Computed values

adsorbate-free β-Si3N4(0001), surface N atom (bonded to 3 Si, and to Si of the adsorbate; 0.1 Å below the adsorbate-free surface's top heavy atom) beside intact adsorbed SiH(NMe2)3, coverage 0.67 per nm² by r2SCAN ΔSCF on r2SCAN+rVV10 geometries (remark: its lab check passed, but had no case like this; the surface is metastable, as it has a lower form; at best metastable, as a reacted form is lower) -> core-level N 1s binding energy (from the vacuum level of the adsorbate-free surface, calibrated to one measured line) 403.43 eV, core-level N 1s binding-energy shift (relative to the substrate's own line) 0.80 eV, initial-state part of the N 1s shift (relative to the substrate's own line) 0.91 eV, final-state (screening) part of the N 1s shift (relative to the substrate's own line) -0.11 eV
amorphous SiO2 bearing 4.1 fluorine atoms per square nanometer, N atom (bonded to 3 H, and to Si of the surface; donating an H bond to F) of intact adsorbed NH3, coverage 0.69 per nm² by HSE06 ΔSCF on r2SCAN+rVV10 geometries (remark: its lab check passed, but had no case like this; one small patch, and a learned potential made the glass; the surface is metastable, as it has a lower form) -> core-level N 1s binding energy (from the vacuum level of the adsorbate-free surface, calibrated to one measured line) 407.42 eV